* InGaZnO4 (amorphous, low density, 5.53 g/cm³), Zn atom (bonded to 5 O; 3.37 Å from the defect) at interstitial H (charge -1; as H on metal; nearest metals In at 1.8 Å, In at 2.0 Å, In at 3.3 Å, Zn at 3.4 Å and Ga at 3.4 Å): r²SCAN (remark: such values missed their lab check; a learned potential made the glass; usually not the lowest form at this charge) ⁶⁷Zn NMR quadrupolar coupling parameter C_Q -10.9 MHz, asymmetry ηQ of the quadrupole coupling tensor 0.59